Calculations on bis(ethylcyclopentadienyl)ruthenium adsorbed on a full inhibitor layer of ethanol (bound by EtOH + OH* → C2H5O* + H2O; 4.5 per nm²), less one molecule per cell, on hydroxylated monoclinic ZrO2(-111), with 4.5 bridging OH per nm² (1.33 nm² cell, gas at 10 Pa) with transition-state theory on rev-vdW-DF2//r²SCAN+rVV10 (remark: not checked against measurements; with estimated vibrations) yield a log₁₀ of the equilibrium fractional surface coverage of the undissociated molecule at 250 °C, reactions excluded of -8.1.
With transition-state theory on r²SCAN+rVV10, we obtain for HfCl4 adsorbed on α-cristobalite SiO2(101) with 4.9 NH2 per nm² (1.63 nm² cell, gas at 10 Pa) (remark: not checked against measurements; the slab has a lower form; the surface is metastable, as it has a lower form) a log₁₀ of the equilibrium fractional surface coverage of the undissociated molecule at 250 °C, reactions excluded of 0.0.
With transition-state theory on rev-vdW-DF2//r²SCAN+rVV10, we obtain for HfCl4 adsorbed on a full inhibitor layer of trimethoxy(propyl)silane (bound by Si(nPr)(OMe)3 + H* → SiC5H13O2* + CH4O; 2.0 per nm²) on amorphous TiO<sub>2</sub> surface bearing 4.1 OH groups per nm² (1.46 nm² cell, gas at 10 Pa) (remark: not checked against measurements; it binds more strongly between the inhibitors; one patch of a glass that a learned potential made; with estimated vibrations) a log₁₀ of the equilibrium fractional surface coverage of the undissociated molecule at 250 °C, reactions excluded of -3.3.
With transition-state theory on ωB97M-V//r²SCAN+rVV10, we obtain for tris(dimethylamino)(methyl)silane adsorbed on amorphous HfO<sub>2</sub> surface bearing 6.7 OH groups per nm² (1.19 nm² cell, gas at 10 Pa) (remark: not checked against measurements; one patch of a glass that a learned potential made) a log₁₀ of the equilibrium fractional surface coverage of the undissociated molecule at 250 °C, reactions excluded of -4.6.
With transition-state theory on optB88-vdW//r²SCAN+rVV10, we obtain for MoO2Br2 adsorbed on clean Ru(0001) (1.01 nm² cell, gas at 10 Pa) (remark: not checked against measurements; the adsorbed molecule has a nearly broken bond) a log₁₀ of the equilibrium fractional surface coverage of the undissociated molecule at 250 °C, reactions excluded of 0.0.
With transition-state theory on rev-vdW-DF2//r²SCAN+rVV10, we obtain for Mo(C6H6)2 adsorbed on a full inhibitor layer of aniline (bound by aniline → C6H6N* + ½ H2; 2.6 per nm²), less one molecule per cell, on clean Mo(110) (1.54 nm² cell, gas at 10 Pa) (remark: not checked against measurements; a structure isn't fully relaxed; with estimated vibrations) a log₁₀ of the equilibrium fractional surface coverage of the undissociated molecule at 250 °C, reactions excluded of -0.1.
With transition-state theory on ωB97M-V//r²SCAN+rVV10, we obtain for H2 adsorbed on AlN(0001) with 0.75 ML NH<sub>2</sub> and 0.25 ML NH<sub>3</sub> on the surface Al atoms, after the reaction N-H* + MoF<sub>6</sub> → N-MoF<sub>5</sub>* + HF (1.00 nm² cell, gas at 10 Pa) (remark: not checked against measurements; the polar slab has an unscreened field; the precursor's own reaction is doubtful; the reference surface relaxed to a lower form) a log₁₀ of the equilibrium fractional surface coverage of the undissociated molecule at 250 °C, reactions excluded of -7.8.
With transition-state theory on rev-vdW-DF2//r²SCAN+rVV10, we obtain for bis(tert-butylimido)bis(dimethylamido)molybdenum adsorbed on β-Si<sub>3</sub>N<sub>4</sub>(0001) with 6.0 OH/nm² and 6.0 NH/nm² (1.50 nm² cell, gas at 10 Pa) (remark: not checked against measurements; the slab has a lower form) a log₁₀ of the equilibrium fractional surface coverage of the undissociated molecule at 250 °C, reactions excluded of -7.5.